Computed values

transition-state theory on r2SCAN+rVV10 run on clean Ru(0001) surface, reaction Ru(EtCp)2 → C14H17Ru* + H* (by C-H scission; Ru(EtCp)2 = bis(ethylcyclopentadienyl)ruthenium) at a full inhibitor layer of 1,2-ethanedithiol (bound by ethanedithiol → C2H5S2* + ½ H2; 3.2 per nm²), surface cell area 1.57 nm², p = 10 Pa (remark: not checked against measurements; other bonds change too; the inhibitors move aside, over an unknown barrier; with estimated vibrations) finished: log10 of the reverse rate constant in s⁻¹ (250 °C) = 10.5
transition-state theory on rev-vdW-DF2//r2SCAN+rVV10 run on clean TiN(100), reaction Mo(PhEt)2 → C16H19Mo* + H* (by C-H scission, on the surface's metal atoms; Mo(PhEt)2 = bis(ethylbenzene)molybdenum) at a full inhibitor layer of 3-hexyne (bound by hexyne → C6H9* + ½ H2; 2.8 per nm²), less one molecule per cell,, surface cell area 1.78 nm², p = 10 Pa (remark: not checked against measurements; a spectator ligand has slipped on or left its metal; an unconfirmed saddle; with estimated vibrations) finished: log10 of the reverse rate constant in s⁻¹ (250 °C) = 11.7
transition-state theory on r2SCAN+rVV10 run on clean Mo(110) surface, reaction Ru(EtCp)2 → C14H17Ru* + H* (by C-H scission; Ru(EtCp)2 = bis(ethylcyclopentadienyl)ruthenium) at a full inhibitor layer of bis(dimethylamino)dimethylsilane (bound by SiMe2(NMe2)2 → SiC6H17N2* + ½ H2; 2.0 per nm²), less one molecule per cell,, surface cell area 1.54 nm², p = 10 Pa (remark: not checked against measurements; an unconfirmed saddle; the inhibitors move aside, over an unknown barrier; with estimated vibrations) finished: log10 of the reverse rate constant in s⁻¹ (250 °C) = 11.6, log10 of the reaction probability per collision (250 °C) = 0.0
transition-state theory on optB88-vdW//r2SCAN+rVV10 run on clean W(110) surface, reaction Hf(NMe2)4 → C8H23HfN4* + H* (by C-H scission; Hf(NMe2)4 = tetrakis(dimethylamido)hafnium) at a full inhibitor layer of methanesulfonic acid (bound by MeSO3H → CH3SO3* + ½ H2; 6.1 per nm²), less one molecule per cell,, surface cell area 1.48 nm², p = 10 Pa (remark: not checked against measurements; a lower path may exist; a product has no bond to the surface, and might desorb; an unconfirmed saddle; the inhibitors move aside, over an unknown barrier; with estimated vibrations) finished: log10 of the reverse rate constant in s⁻¹ (250 °C) = 1.6
transition-state theory on r2SCAN+rVV10 run on amorphous HfO2 with 6.7 OH per nm², reaction O-H* + HfCp(NMe2)3 → O-Hf(C5H5)(NMe2)2* + HNMe2 (HfCp(NMe2)3 = (cyclopentadienyl)tris(dimethylamido)hafnium) at a full inhibitor layer of CF3COOH (bound by CF3COOH + OH* → C2O2F3* + H2O; 4.2 per nm²), 1.19 nm² cell, gas at 10 Pa (remark: not checked against measurements; a surface atom is drawn up, over an unknown barrier; an unconfirmed saddle; one patch of a glass that a learned potential made; with estimated vibrations) finished: log10 of the reverse rate constant in s⁻¹ (250 °C) = 3.7
transition-state theory on HSE06-D3(BJ)//r2SCAN+rVV10 run on bare a-Al2O3, reaction Hf(NEtMe)4 → Hf(NEtMe)3* + NEtMe* (Hf(NEtMe)4 = tetrakis(ethylmethylamido)hafnium), surface cell area 1.11 nm², p = 10 Pa (remark: r2SCAN+rVV10 missed its lab check on sticking probabilities; an unconfirmed saddle; crowded by its periodic images; one patch of a glass that a learned potential made; with estimated vibrations) finished: log10 of the reverse rate constant in s⁻¹ (250 °C) = 12.1
transition-state theory on HSE06-D3(BJ)//r2SCAN+rVV10 run on amorphous Si3N4 surface with 4.3 NH2 nm⁻² and 4.3 NH nm⁻², reaction WF6 → WF5* + F* (opening one of the surface's Si-N bonds), surface cell area 1.16 nm², p = 10 Pa (remark: r2SCAN+rVV10 missed its lab check on sticking probabilities; a higher saddle may lie on the way; an unconfirmed saddle; its edge-sharing tetrahedra may be unusually reactive; one patch of a glass that a learned potential made; the slab has a lower form; with estimated vibrations) finished: log10 of the reverse rate constant in s⁻¹ (250 °C) = 1.7
transition-state theory on rev-vdW-DF2//r2SCAN+rVV10 run on bare (001) face of TiSi2 in the C54 structure (Strukturbericht notation), reaction Hf(NEtMe)4 → C12H31HfN4* + H* (by C-H scission, with further changes of bonds; Hf(NEtMe)4 = tetrakis(ethylmethylamido)hafnium), surface cell area 1.57 nm², p = 10 Pa (remark: this method missed its lab check on sticking probabilities; other bonds change too; the slab has a lower form) finished: log10 of the reverse rate constant in s⁻¹ (250 °C) = 9.9, log10 of the reaction probability per collision (250 °C) = 0.0